r2SCAN+U+rVV10 predicts that I6PaV [P-31m, #162] has an average Bader volume of Pa of 22.2 Å3, an average Bader volume of V of 13.2 Å3 and an average Bader volume of I of 48.1 Å3.

DFT-r2SCAN gives Ni3PdPt12 [P4/mmm, #123] an average Bader volume of Ni of 9.8 Å3, an average Bader volume of Pd of 13.5 Å3 and an average Bader volume of Pt of 15.8 Å3.

r2SCAN+rVV10 predicts that Cl6NaScSn [P-31c, #163] has an average Bader volume of Na of 8.8 Å3, an average Bader volume of Sc of 9.7 Å3, an average Bader volume of Sn of 22.4 Å3 and an average Bader volume of Cl of 31.9 Å3.

DFT-r2SCAN gives MoNiPd4 [P2/m, #10] an average Bader volume of Mo of 13.7 Å3, an average Bader volume of Ni of 11.6 Å3 and an average Bader volume of Pd of 15.0 Å3.

DFT-r2SCAN gives ClI2Na7O2 [I4/mmm, #139] an average Bader volume of Na of 9.7 Å3, an average Bader volume of O of 22.1 Å3, an average Bader volume of I of 54.1 Å3 and an average Bader volume of Cl of 39.8 Å3.

DFT-r2SCAN predicts that ordered ZnGa0.75Al0.25 [C2/m, #12] has an average Bader volume of Zn of 15.9 Å3, an average Bader volume of Ga of 19.2 Å3 and an average Bader volume of Al of 15.3 Å3.

DFT-r2SCAN gives Ga2Sc2Y [P4/mbm, #127] an average Bader volume of Y of 20.9 Å3, an average Bader volume of Sc of 13.3 Å3 and an average Bader volume of Ga of 31.2 Å3.

DFT-r2SCAN predicts that Al5Ti [P6322, #182] has an average Bader volume of Ti of 12.3 Å3 and an average Bader volume of Al of 16.7 Å3.